Calculations on MnFe2 (space group I4/mmm) with r²SCAN with spin–orbit coupling yield a manganese orbital moment m$_{orb}$ for S ∥ c of 0.006 μB, an iron orbital moment m$_{orb}$ for S ∥ c of 0.053 μB, an orbital moment μ$_{L}$ of Mn for spins parallel to the a axis of 0.006 μB and an orbital moment μ$_{L}$ of Fe for spins parallel to the a axis of 0.048 μB. With r2SCAN meta-GGA, we obtain for the Mössbauer signal from 197Au nuclei in AuHf$_{4}$Pt$_{3}$ (space group Pm) a ΔE$_{Q}$(Au) of 3.61 mm/s, an electric field gradient V$_{zz}$ at Au of 34.0 ×10²¹ V/m² and an electric field gradient asymmetry η at the gold nucleus of 0.04. With r²SCAN with HSE06 band edges, we obtain for a V$_{\mathrm{N}}$ center in Ca$_{2}$N$_{3}$Nb (space group C2/c) (8f (0.14, 0.44, 0.06)) (remark: further charges may be stable) an E(+3/+2) - E$_{VBM}$ of 0.54 eV, an E(+2/+1) - E$_{VBM}$ of 1.27 eV and an E$_{CBM}$ - E(+2/+1) of 0.78 eV. With r²SCAN+U, we obtain for sodium iron double molybdate (space group C2/c) (evaluated at temperature T = 300 K) a median free path of the heat carriers of 3.9 nm and a median lifetime of heat-carrying phonons of 2.1 ps. Calculations on a film of Fm$\bar{3}$m PbTe(100) on Fm$\bar{3}$m CaO(100) with r²SCAN+rVV10 with HSE06 band edges (remark: this method missed its lab check) yield a conduction band offset ΔE$_{c}$ (positive if lower in the substrate) of -3.39 eV. Calculations on B$_{2}$Li$_{2}$Na$_{2}$O$_{5}$ (space group Cmcm) (evaluated at temperature T = 300 K) with r2SCAN meta-GGA yield a κ-weighted median phonon group velocity for transport along the least conductive direction of 2.0 km s⁻¹ and a median heat-carrier lifetime in the least thermally conductive direction of 0.89 ps. Calculations on Co$_{12}$Hf$_{2}$P$_{7}$ (space group P$\bar{6}$) with r²SCAN with spin–orbit coupling yield a magnetocrystalline anisotropy energy per unit volume of 0.61 MJ/m³, a magnetic anisotropy energy (MAE) of 0.30 meV per magnetic atom, a magnetic anisotropy field H$_{K}$ of 4.3 T, a magnetic hardness parameter of 2.46 and a theoretical (BH)_max of 25 kJ/m³. Calculations on Al$_{3}$Fe$_{2}$Sr (space group Cmcm) with r²SCAN with spin–orbit coupling yield an orbital moment μ$_{L}$ of Fe for spins parallel to the a axis of 0.057 μB and a μ$_{orb}$ of Fe (spins ∥ b) of 0.064 μB.